First-principles data

compound	space group	system	theory	remark	mean strain normal to the load axis [%]
rhombohedral hafnium disulfide	No. 166	+0.5% [0001] uniaxial strain	HSE06+D3	-	-0.017
Ba3SrNb2O9	P-3m1	+2% uniaxial strain along [11-20]	r2SCAN	-	-0.692
2H-ScCuO₂	No. 194	-3% [11̄00] uniaxial strain	r2SCAN	-	0.689
tetragonal MgZnTe₂	No. 115	+2.4% [001] uniaxial strain	r2SCAN	-	-0.872
rhombohedral KHBr₂	No. 166	-2.4% [11̄00] uniaxial strain	HSE06	-	0.844
YHf2N3	P-3m1	-1% uniaxial strain along [0001]	r2SCAN	-	0.243
CuAu-ordered copper aluminum diselenide	-	-1.6% [110] uniaxial strain	HSE06+D3	doubtful: the cell may not be fully relaxed	0.952
rhombohedral TaNbCuAl₃	No. 160	-1% [11̄00] uniaxial strain	r2SCAN	-	0.182
RhAg4	I4/m	-1.2% uniaxial strain along [001]	r2SCAN	-	0.517
monoclinic In₂SeS	No. 8	-1% [010] uniaxial strain	r2SCAN+D3(BJ)	-	0.492
trigonal ScAlN₂	No. 156	-0.75% [112̄0] uniaxial strain	r2SCAN	-	0.257
trigonal Al₃PSb₂	No. 156	-1.6% [0001] uniaxial strain	r2SCAN	-	0.352
rhombohedral FrYSe₂	No. 166	+1.6% [112̄0] uniaxial strain	HSE06	-	-0.385
WPd3	I4/mmm	-1% uniaxial strain along [110]	r2SCAN	-	0.309
tetragonal SrCuSeF	No. 129	-1% [110] uniaxial strain	HSE06	-	0.364
rhombohedral lithium hafnium chloride	No. 148	-3% [112̄0] uniaxial strain	HSE06+D3	-	0.672
tetragonal SiGe₉	No. 119	-0.8% [110] uniaxial strain	HSE06	-	0.209
gamma''-NbNi₃	-	-1% [001] uniaxial strain	r2SCAN	-	0.348
trigonal Ga₃PAs₂	No. 156	+0.5% [0001] uniaxial strain	r2SCAN	-	-0.083
tetragonal TiSiC₂	No. 115	-1% [110] uniaxial strain	r2SCAN	-	0.405
rhombohedral IGZO	No. 160	+1% [0001] uniaxial strain	r2SCAN	-	-0.307
trigonal MgBe₅S₂Te₄	No. 156	+3% [0001] uniaxial strain	HSE06	-	-0.543
Sc2O2S	P-3m1	-1.5% uniaxial strain along [0001]	r2SCAN	-	0.428
hexagonal calcium telluride	No. 194	+1.5% [11̄00] uniaxial strain	r2SCAN	-	-0.365
MgTiGa2	P4/mmm	+0.8% uniaxial strain along [001]	r2SCAN	-	-0.196
4H-ZnS	P63mc	+0.8% uniaxial strain along [0001]	r2SCAN	-	-0.205
tetragonal silicon ditelluride	No. 122	-0.8% [001] uniaxial strain	r2SCAN	-	0.391
rhombohedral InGeTe₂	No. 166	-1% [11̄00] uniaxial strain	r2SCAN	-	0.330
Te4As3PI4	P3m1	+0.8% uniaxial strain along [1-100]	r2SCAN+D3(BJ)	-	-0.228
hexagonal TiWS₂Te₂	No. 187	+2% [112̄0] uniaxial strain	r2SCAN+rVV10	-	-0.427
tetragonal Cu₂CdGeTe₄	No. 121	-0.8% [001] uniaxial strain	r2SCAN	-	0.300
wurtzite zinc selenide	-	+1% [112̄0] uniaxial strain	r2SCAN	-	-0.289